DFT results

r2SCAN run on ZnCa4O5 [No. 79], (110) surface, 10.4 Å thick layer finished: electron affinity = 0.97 eV
WC run on Lu2Te3 [Fddd], (001) surface, 12.6 Å film finished: electron affinity = 3.81 eV
PBEsol run on Al3InAsSb3 [No. 8], (010) surface, 10.8 Å thick layer finished: electron affinity = 4.36 eV
HLE17 run on ZrSHBr, sheet (remark: doubtful) finished: electron affinity = 6.07 eV
r2SCAN run on ferruccite (NaBF4) [Cmcm], (100) surface, 10.2 Å film finished: electron affinity = 0.99 eV
HSEsol run on K2Pd3Te4 [Fmmm], (001) surface, 13.5 Å film finished: electron affinity = 2.94 eV
HSE06 run on HfSn4SSe9, sheet (remark: doubtful) finished: electron affinity = 5.41 eV
HSE06 run on gadolinium orthoniobate (GdNbO4) [No. 13], (010) surface, 10.9 Å thick layer finished: electron affinity = 3.30 eV
r2SCAN run on Sn2Pb3S5 [No. 12], (100) surface, 10.6 Å thick layer finished: electron affinity = 4.62 eV
SCAN+rVV10 run on PdCaBN [No. 129], (100) surface, 9.3 Å thick layer finished: electron affinity = 3.12 eV
HISS+SOC run on Zn3CdS2Te2 [No. 156], (11-20) surface, 4.1 Å thick layer finished: electron affinity = 2.86 eV
r2SCAN run on PdBaTe [No. 109], (110) surface, 11.4 Å thick layer finished: electron affinity = 2.74 eV
r2SCAN+SOC run on PbCs2Cl2Br2 [No. 139], (100) surface, 8.4 Å thick layer finished: electron affinity = 3.06 eV
r2SCAN+D4 run on Al3BNP3 [No. 8], (010) surface, 8.7 Å thick layer finished: electron affinity = 4.32 eV
HISS run on OsCoF6 [No. 148], (11-20) surface, 5.2 Å thick layer finished: electron affinity = 5.65 eV
revTPSS run on CuAuRb2Te2 [No. 12], (010) surface, 8.1 Å thick layer finished: electron affinity = 3.01 eV
PBEsol run on Cd4ZnS4Se [Imm2], (010) surface, 8.1 Å film finished: electron affinity = 4.27 eV
TM run on alpha-cristobalite germanium(IV) oxide, (100) surface, 7.5 Å thick layer finished: electron affinity = 4.41 eV
HSE12s run on LaSeO3F [No. 11], (010) surface, 14.7 Å thick layer (remark: doubtful: the cells may differ in a second way, such as a distortion that only some of them made, so their differences needn't come from the stated change) finished: electron affinity = 1.75 eV
HISS run on ilmenite-type ZnSnO3 [R-3], (10-11) surface, 4.4 Å film finished: electron affinity = 4.45 eV
r2SCAN+D3(BJ) run on Te2As2Se [No. 166], sheet, thickness of 3 layers finished: electron affinity = 4.09 eV
LDA run on indium trichloride (InCl3), sheet finished: electron affinity = 4.25 eV
PBEsol run on SnAlBaH [No. 156], (11-20) surface, 9.1 Å thick layer finished: electron affinity = 3.49 eV
HISS run on Sn4CdSe5 [No. 87], (100) surface, 9.3 Å thick layer finished: electron affinity = 3.60 eV